Calculated properties

We ran ωB97M-V without VV10//ωB97X-D3(BJ) on gaseous CoCl2(NCMe) (name: (acetonitrile)dichlorocobalt) (remark: not checked against measurements) and found that its isotropic static electronic polarizability is 12.9 Å^3.
When gaseous Y(EtCp)2 (name: bis(ethylcyclopentadienyl)yttrium) is calculated with binary-encounter-Bethe (BEB) theory on Hartree-Fock orbitals with an ωB97M-V threshold (remark: not checked against measurements; Hartree-Fock's electronic state may differ from DFT's), the total electron impact ionisation cross-section at 50 eV is 35.3 Å², the total electron impact ionisation cross-section at 70 eV is 36.7 Å², the total electron impact ionisation cross-section at 100 eV is 35.4 Å², the total electron impact ionisation cross-section at 200 eV is 27.7 Å², the total electron impact ionisation cross-section at 500 eV is 16.1 Å² and the total electron impact ionisation cross-section at 1000 eV is 9.72 Å².
When the reaction Ti* + TaCl5(g) → [1 Ta in Ti's place, with 1 Cl adsorbed]* + TiCl4(g) at a top Ti atom (originally bonded to 5 O) on bare rutile TiO2(110) (1.15 nm² cell) is calculated with RPBE//r2SCAN+rVV10 (remark: not checked against measurements; sensitive to the slab's thickness), the ΔE of the conversion reaction is -0.53 eV.
We ran r2SCAN on vanadium vacancy migration in vanadium(III) nitride in P$\bar{6}$m2 (self-diffusion) and found that its ΔV$_{rel}$ (ground state) is -2.0 Å^3 and its relaxation volume at the saddle point is 0.8 Å^3.